We ran r2SCAN+rVV10 on Rb4GeS4 (P42/nmc) and found that its hull distance is 19 meV per atom, its atomization energy per atom is 3.42 eV per atom and its D$_{calc}$ is 3.15 g/cm3.

We ran r2SCAN+rVV10 on La$_2$PdAs (#63) and found that its 5d-projected local density of states at the Fermi level per eV per lanthanum atom is 0.99, its 4f-projected local density of states at the Fermi level per eV per lanthanum atom is 0.066, its 4d-projected local density of states at the Fermi level per eV per palladium atom is 0.11, its 4s-projected local density of states at the Fermi level per eV per arsenic atom is 0.006 and its 4p-projected local density of states at the Fermi level per eV per arsenic atom is 0.064.

When Rh5Ir (Cmmm) is calculated with r2SCAN meta-GGA, the 400–700 nm absorption cross section per volume of a sphere in water in the small-particle limit is 6.3 μm²/μm³ and the 700–1350 nm absorption cross section per volume of a sphere in water in the small-particle limit is 1.5 μm²/μm³.

We ran r2SCAN meta-GGA on TiNiPdCu (#119) and found that its electronic density of states at the Fermi level N(E$_F$) is 0.43 per eV per atom.

When Hf$_3$Zr$_3$GeSb$_2$ (#189) is calculated with r2SCAN meta-GGA, the calculated band gap with SOC is 0.00 eV.

When Ba$_2$ZnAsP (#59) is calculated with r2SCAN+rVV10, the electron effective mass along [100] is 0.26 m₀, the m$_e$* along c is 0.68 m₀ and the m$_e$*[010] is 0.69 m₀.

When Ti$_4$Co (#87) is calculated with r2SCAN meta-GGA, the K$_0$ is 122 GPa.

When Zr3In (I4/mmm) is calculated with r2SCAN meta-GGA, the bulk resistivity times mean free path along the axis where the product is largest is 33.3 ×10⁻¹⁶ Ω m².

We ran r2SCAN meta-GGA on LuCoSi (Pnma) and found that its electronic density of states at the Fermi level N(E$_F$) is 0.58 per eV per atom.

When Ca$_2$LaTaN$_4$ (#31) is calculated with r2SCAN meta-GGA, the shear elastic modulus is 28.8 GPa, the modulus of elasticity in tension is 78.2 GPa, the Poisson's ratio is 0.36, the D$_{calc}$ is 5.38 g/cm3, the bulk modulus B is 82.7 GPa and the universal anisotropy is 2.7.

We ran r2SCAN meta-GGA on EuGaTeO$_6$ (#149) and found that its Eu atomic magnetic moment μ(Eu) is 5.98 Bohr magnetons.

When Mn$_3$Si$_2$Se$_6$ (#163) is calculated with r2SCAN meta-GGA, the average Bader charge of Mn is 1.19 e, the average Bader charge of Si is 1.66 e and the average Bader charge of Se is -1.15 e.

When C$_8$H$_{12}$MgN$_2$O$_8$ (#14) is calculated with r2SCAN meta-GGA, the r2SCAN gap without SOC is 4.56 eV.

When DyCuSb$_2$ (#129) is calculated with r2SCAN meta-GGA, the electron occupation of the 5d subshell per dysprosium atom is 2.3, the band center ε_5d − E$_F$ of occupied Dy states is -2.92 eV, the electron occupation of the 3d subshell per copper atom is 9.8, the band center ε_3d − E$_F$ of occupied Cu states is -3.25 eV, the electron occupation of the 5s subshell per antimony atom is 1.6 and the band center ε_5s − E$_F$ of occupied Sb states is -9.71 eV.

When LaCoIn$_2$Te (#123) is calculated with r2SCAN+rVV10, the ε$_1$ at 633 nm is 14 and the imaginary dielectric function ε$_2$(633 nm) is 13.

When Fr$_2$Pt$_3$Te$_4$ (#69) is calculated with r2SCAN+rVV10 shifted to the HSE06 gap, the refractive index for 589 nm light polarised parallel to the a-axis is 3.39, the index of refraction along b at a wavelength of 589 nm is 3.57 and the refractive index for 589 nm light polarised parallel to the c-axis is 3.54.